Within DFT-HSE06, the complex formed by a hydrogen interstitial and tantalum incorporated on the hafnium sublattice (H_i–Ta_Hf) in HZO (Pc, No. 7) (spin-polarized, total moment 1 μB at charge state -1 and 0 μB at charge state -2, not the lowest-energy structure but a metastable one at charge state -1) (remark: a lower electronic state was found; the host also self-traps holes; such energies were too low in their lab check) is found to have a vertical emission energy for radiative capture of a hole by the defect in charge state -2 of 3.53 eV.
Within rev-vdW-DF2, solid Gd(C12H22NO2)3 (C12H22NO2 has SMILES CCC(C=C([O-])C(C)(C)C)=NCCOC) (molecular solid in P-1, primitive cell of 2 formula units, assumed to pack like the corresponding neodymium compound) (remark: this method missed its lab check on differences between like compounds; melting and decomposition are ignored; this method overstates metal-organics' vapor pressures, on average over tenfold; this functional's sublimation energies depend on the pseudopotentials) is found to have a log10 of the vapor pressure in Pa at 25 °C of -12.6, a log10 of the vapor pressure in Pa at 225 °C of 0.3, a log10 of the vapor pressure in Pa at 275 °C of 2.0, a log10 of the vapor pressure in Pa at 325 °C of 3.4 and a temperature for a sublimation pressure of 1 Torr of 553 K.
Within optB86b-vdW, monolayer MoS2 supported by a polar CuInP2Se6 monolayer (2×2 on 1×1 supercell, polar layer strained to match, polarization pointing away from MoS2, which sits on the Cu-free side) (remark: not checked against measurements; sensitive to the choice of valence shells) is found to have a layer-layer binding energy of 20.41 meV/Å² and an interlayer gap Δz between the interfacial atomic planes of 3.340 Å.
SiH3SiH2* → SiH3* + SiH2* on Cl-precovered, Si-terminated Mo3Si(110) (4.4 Cl/nm²) (cell cross-section 1.35 nm^2) was studied in rev-vdW-DF2 (remark: this method missed its lab check on clean surfaces' barriers; the layer rearranges into a higher form than its reference, and a lower one may exist; an adsorbate has partly split; an adsorbed state may be short-lived), where its activation energy from the adsorbed reactant equals 0.33 eV.
CH3CH2OH* → CH3CHOH* + H* on Ru(0001) precovered with 1.3 cod nm⁻² (1.59 nm² cell, cod: 1,5-cyclooctadiene) was studied in rev-vdW-DF2 (remark: not checked against measurements), where its energy change of the surface reaction, each species adsorbed on its own equals -0.15 eV.
an interface-near V_Si beneath pseudomorphically strained Ge on Si(001) (d = 4.8 Å into Si from interface 1, 4 bonded Si neighbours) was studied in DFT-r2SCAN (remark: one site in one model; the same calculation in HSE06 missed its lab check), where its disproportionation energy U_eff for 2 D^q → D^(q+1) + D^(q−1), q = -1 equals 0.09 eV and its disproportionation energy U_eff for 2 D^q → D^(q+1) + D^(q−1), q = -2 equals 0.71 eV.
P21/c monoclinic HfO2 in which N occupies 1.56% and H occupies 1.56% of the anion sites (fully relaxed Hf32O62NH supercell) was studied in r2SCAN+rVV10, where its lattice parameter β of the monoclinic cell equals 99.4 deg and its cell volume normalized per cation site equals 34.28 Å³.
The etch step (*O)3Si(OH) + HF(g) → (*O)2SiF(OH) + *OH (HF breaking the Si-O back bond, with a neighbouring group of the surface as the proton's relay) on a-SiO2 slab carrying 1.4 free OH per nm² of surface (initial d(Si-O) = 1.62, 1.64, 1.64, 1.66 Å at the reacting Si, 1.64 Å bond broken, cell area 1.45 nm²) was studied in transition-state theory on HSE06-D3(BJ)//r2SCAN+rVV10 with a ωB97M-V cluster correction (remark: r2SCAN+rVV10 missed its lab check on barriers; one patch of a glass that a learned potential made; one site of one small amorphous model; other bonds change too; the surface is metastable, as it has a lower form), where its common logarithm of the rate coefficient in s⁻¹ for crossing the barrier from the adsorbed state at 25 °C equals -14.3, its common logarithm of the rate coefficient in s⁻¹ for crossing the barrier from the adsorbed state at 250 °C equals -2.8 and its common logarithm of the rate coefficient in s⁻¹ for crossing the barrier from the adsorbed state at 600 °C equals 3.2.
Within r2SCAN-D4//ωB97X-D3(BJ), the gas-phase dissociative ionization e⁻ + In(OH)(Me-amd)2 → In(Me-amd)2⁺ + OH + 2 e⁻ (Me-amd: N,N'-dimethylacetamidinato) (remark: not checked against measurements) is found to have a thermochemical threshold at 0 K of 8.72 eV.
Within G0W0@ωB97X-D3(BJ)//ωB97X-D3(BJ), gaseous SnCl(NMe2) (name: chloro(dimethylamido)tin) (remark: not checked against measurements) is found to have an electron binding energy of occupied level 2, numbered downward from the highest with degenerate levels taken together of 9.5 eV, an electron binding energy of occupied level 3, numbered downward from the highest with degenerate levels taken together of 11.2 eV, an electron binding energy of occupied level 4, numbered downward from the highest with degenerate levels taken together of 11.9 eV, an electron binding energy of occupied level 5, numbered downward from the highest with degenerate levels taken together of 13.3 eV, an electron binding energy of occupied level 6, numbered downward from the highest with degenerate levels taken together of 14.0 eV and an electron binding energy of occupied level 7, numbered downward from the highest with degenerate levels taken together of 14.4 eV.
Within PBEsol + Landauer transport, C at the Σ5 (001) twist grain boundary in bcc W (interstitial, 1.0 solute atoms per nm²) (remark: the same calculation in r2SCAN missed its lab check on pure metals' clean boundaries; may not be converged) is found to have a solute-induced increase in specific grain boundary resistance of -0.29 fΩ m², a RA of 1.60 fΩ m², a mean probability of electron backscattering at the interface of 60.7 % and a G/A (Landauer) of 0.3789 ×10¹⁵ S/m².
Within optB88-vdW//rev-vdW-DF2, the CH2CH2CH2CHCHCH ring adsorbed on the silicon-terminated (10-11) face of hexagonal MoSi2 (remark: the same calculation in rev-vdW-DF2 missed its lab check) is found to have an E_f (vs. CH4(g), H2(g)) of 4.74 eV.
Within r2SCAN on r2SCAN+rVV10 geometries, an O atom (bonded to 2 O) of intact adsorbed O3 on HfO2(001) (monoclinic, clean surface) (areal coverage of 0.95 per square nanometer) (remark: the surface is metastable, as it has a lower form; at best metastable, as a reacted form is lower; a bond of the surface opens; less sure, as electrons probably drifted into a level that the hole pulls down) is found to have a q_Bader(O) with the core hole (hole charge included) of 0.06 e and a Bader electrons gained by the adsorbate upon core-hole creation (overestimates the charge transfer) of 0.54.
Within r2SCAN on HSE06 geometries, substitutional zirconium (ZrC) in carbon (Fd-3m, No. 227) (charge -1, spin 1/2, about D2d symmetry, nucleus: C with 4 C at 1.48 to 1.57 Å, 2.61 Å from the atom with the most spin, mean of 8 alike) (remark: in a test radical the isotropic part was over 25% off the all-electron value) is found to have a ¹³C Fermi contact term a of 57.3 MHz and a ¹³C anisotropic hyperfine parameter b (A∥ = a + 2b) of 0.85 MHz.
Within DD-PBE0 on r2SCAN geometries, interstitial Ni in amorphous GeS2 (charge +2, Fermi level at the gap centre, ⟨lowest-energy site⟩ averaged over the simulation cells) (remark: not checked against measurements; a learned potential made the glass; the guest binds to a flaw of the glass in some cells) is found to have a solution energy (atomic Ni reference) of -2.39 eV.
The reaction 1/2 Br2(g) → Br(surface) on C54-TiSi2(001), restructured from the clean surface, after adsorbing 7.7 Br per nm² (1.57 nm^2 surface supercell) was studied in r2SCAN+rVV10 (remark: not checked against measurements; a rebuilt layer, which a real surface needn't reach), where its cumulative average reaction energy up to this coverage, starting from zero equals -2.12 eV and its average ΔE of reaction over the coverage range from 5.1 per nm² to the present coverage equals -1.37 eV.